Calculated properties

Formula & Space group & System & Functional & Remark & Result \\
\hline
bare GaAs(110) & - & N atom (bonded to 2 C and Hf; one of 2 alike) of intact adsorbed HfCp(NMe2)3, coverage 0.74 per nm² & r²SCAN on r²SCAN+rVV10 geometries & - & Bader charge of N (ground state) -1.28 e; Bader charge of N (with the core hole, counting its charge) -1.20 e; adsorbate's gain of Bader electrons with the core hole (which overstates the charge transfer) 0.18; range of the initial-state N 1s shifts over the like atoms (highest less lowest) 0.17 eV \\
SnSSe (S-Sn-Se from the bottom) on SnS$_{2}$ bilayer in AbC BcA stacking & - & stacking order: bottom → top, anions: uppercase, in-plane lattices: strained to match & rev-vdW-DF2 & not checked against measurements & valence band maximum relative to the vacuum above -6.049 eV; conduction band minimum relative to the vacuum above -5.440 eV \\
single layer Si$_{2}$SSe of SnS type (upper: Si and S, lower: Si and Se) & - & lowest-energy 3×1 search result, polar form's cell, space group P1 & r²SCAN+rVV10 & not checked against measurements; the gap closes away from the polar form, so it's sensitive to the k-mesh; the gap closes, so it's sensitive to the k-mesh; only roughly relaxed, and may have returned to the polar or another known form & energy relative to the polar form -277.00 meV per 4-atom cell \\
hydroxyl-terminated wurtzite ZnO(0001) with bridging OH at a surface density of 5.6 nm⁻² & - & C atom (in C5H14NOSn; bonded to 3 H and N; one of 2 alike) of the adsorbed product of the step O-Sn(iPr)(NMe2)2* + H2O → O-Sn(iPr)(NMe2)(OH)* + HNMe2 (earlier: Sn(iPr)(NMe2)3 binds at O-H and loses NMe2 as HNMe2), θ = 0.92 nm⁻² & HSE06 ΔSCF on r²SCAN+rVV10 geometries & its lab check passed, but had no case like this; the slab has an unscreened polarization field; the slab's own field lowers the top's lines by roughly 0.2 eV against the substrate's; the product may have lower forms & core-level C 1s binding energy (from the vacuum level of the adsorbate-free surface, calibrated to one measured line) 288.64 eV \\
beta-Ga$_{2}$O$_{3}$ & - & complex formed by an iron dopant on a gallium site and a zinc dopant on a gallium site ($\mathrm{Fe_{Ga}}$–$\mathrm{Zn_{Ga}}$), charge +1, spin 3/2, on the Ga site with 4 O at a mean 1.84 Å and the Ga site with 6 O at a mean 2.00 Å, about C1 symmetry, nucleus: Ga with 6 O at 1.91 to 2.16 Å, 3.09 Å from the atom with the most spin & HSE06 & the ground state is unsure; the isotropic part lacks core polarization & isotropic ⁶⁹Ga hyperfine coupling a 8.83 MHz; axial ⁶⁹Ga hyperfine coupling b (A∥ = a + 2b) 1.57 MHz \\
w-AlN & - & complex formed by a germanium dopant on an aluminum site and a silicon dopant on an aluminum site ($\mathrm{Ge_{Al}}$–$\mathrm{Si_{Al}}$), charge +1, spin 1/2, about Cs symmetry, nucleus: Si with 4 N at 1.72 to 1.80 Å, part of the defect, 3.22 Å from the atom with the most spin & PBEsol on HSE06 geometries & this charge is never the stable one; the isotropic part lacks core polarization & isotropic ²⁹Si hyperfine coupling a -4.40 MHz; axial ²⁹Si hyperfine coupling b (A∥ = a + 2b) -3.14 MHz \\
amorphous In-Ga oxide (In:Ga = 3:1) & - & O atom (bonded to 3 In at 2.11 to 2.14 Å), defect-free, quenched sample 5 & r²SCAN & such values missed their lab check; a learned potential made the glass & quadrupole coupling C_Q of ¹⁷O 4.23 MHz; field-gradient asymmetry η 0.24 \\
gaseous SnMe2(CF3) & - & name: dimethyl(trifluoromethyl)tin & binary-encounter-Bethe (BEB) theory on G0W0 levels//ωB97X-D3(BJ) & not checked against measurements & total electron-impact ionization cross section at 70 eV 15.0 Å²; total electron-impact ionization cross section at 100 eV 14.9 Å²; total electron-impact ionization cross section at 200 eV 12.4 Å²; total electron-impact ionization cross section at 500 eV 7.55 Å²; total electron-impact ionization cross section at 1000 eV 4.66 Å² \\
reaction Al(CH3CH(CH2)CH3)3* → Al(CH3CH(CH2)CH3)2* + CH3CH(CH2)CH3* on Al-terminated RuAl(100) precovered with 1.9 Me-amd per nm² & - & 1.61 nm² cell, Me-amd: N,N'-dimethylacetamidinate & rev-vdW-DF2 & this method missed its lab check on clean surfaces' barriers; the barrier may be far too high, as the path may not begin at the reactant's lowest pose; the saddle has no imaginary mode on a rigid slab; any barrier to entering the layer is left out & energy of the transition state relative to the gas-phase reactant -0.74 eV \\
α-Al$_{2}$O$_{3}$ & R$\bar{3}$c & complex formed by a magnesium dopant on an aluminum site and an yttrium dopant on an aluminum site ($\mathrm{Mg_{Al}}$–$\mathrm{Y_{Al}}$), charge +1, spin 1, about C1 symmetry, nucleus: O with 3 Al at 1.89 to 1.95 Å, 1 O at 2.16 Å and 1 Mg at 2.41 Å, 2.76 Å from the atom with the most spin & PBEsol on HSE06 geometries & - & isotropic ¹⁷O hyperfine coupling a -18.1 MHz; axial ¹⁷O hyperfine coupling b (A∥ = a + 2b) -38.0 MHz; quadrupole coupling eQVzz/h of ¹⁷O -6.62 MHz; net spin on the atom (in its Voronoi cell) 0.493 electrons \\
rutile GeO$_{2}$ & - & complex formed by a fluorine dopant on an oxygen site and an oxygen vacancy ($\mathrm{F_{O}}$–$\mathrm{V_{O}}$), charge 0, spin 1/2, about C2v symmetry, nucleus: F with 1 Ge at 1.82 Å, part of the defect, 2.18 Å from the atom with the most spin & DD-PBE0 on HSE06 geometries & - & isotropic ¹⁹F hyperfine coupling a -23.2 MHz; axial ¹⁹F hyperfine coupling b (A∥ = a + 2b) 57.9 MHz; net spin on the atom (in its Voronoi cell) 0.031 electrons \\
amorphous mixed oxide of indium, gallium and zinc in the atomic proportions 2:1:3 & - & Ga atom (bonded to 4 O; 2.91 Å from the defect) at an O vacancy holding one H (charge -1; as H on metal; the missing O was bonded to 2 In and 2 Zn; nearest metals In at 1.4 Å, In at 2.3 Å, Zn at 2.4 Å, Zn at 3.1 Å and Zn at 3.1 Å) & r²SCAN & not checked against measurements; a learned potential made the glass; it may ionize in a larger cell; metals trap two of the electrons, and in HSE06 such forms are almost never as stable as charge +1; without the cell's charged background, about 0.2 eV higher per unit of positive charge; with the core hole its sign may differ & initial-state Ga 1s binding-energy shift (relative to its element's mean in the defect-free film) 0.32 eV; initial-state Ga 1s binding-energy shift (relative to the same atom without the defect) 0.00 eV \\
the reaction [CH3][N]1[Si]2[N]([CH3])[C]12[CH3]* → cyclo[C(CH3)N(CH3)SiN(CH3)]* on Ni/Si-terminated NiSi(010) (axes b < a < c) & - & - & harmonic transition-state theory on optB88-vdW//rev-vdW-DF2 & the same calculation in rev-vdW-DF2 missed its lab check on barriers; further bonds break past the saddle & log10 of the forward rate constant in s⁻¹ (200 °C) 9.0; log10 of the forward rate constant in s⁻¹ (300 °C) 9.3; log10 of the forward rate constant in s⁻¹ (400 °C) 9.4; log10 of the backward rate constant in s⁻¹ (300 °C) 13.1 \\
3C-SiC (F-43m) at a substitutional V doping level of 7.6×10²⁰/cm³ (1.56% of Si sites) & - & neutral dopant in a -42m configuration, repeated periodically, cell clamped at the dopant-free r2SCAN lattice, SO coupling ignored & TASK on r²SCAN geometries & not checked against measurements; another form is close in energy, and other methods may prefer it; one dopant per cell can't show mixed charge states & number of free carriers per dopant in the host's bands 0.00 \\
gas-phase dissociative ionization e⁻ + MnEt(CO)5 → Mn(CO)5⁺ + C2H5 + 2 e⁻ & - & - & PBE0-D3(BJ)//ωB97X-D3(BJ) & not checked against measurements & thermochemical threshold energy at 0 K 9.18 eV \\
amorphous mixed oxide of indium, gallium and zinc in the atomic proportions 5:1:6 & - & In atom (bonded to 5 O at 2.03 to 2.52 Å), sample 7, generated by quenching, no defect introduced & r²SCAN & such values missed their lab check, which had only other elements; a learned potential made the glass & quadrupole coupling C_Q of ¹¹⁵In 249 MHz; field-gradient asymmetry η 0.62 \\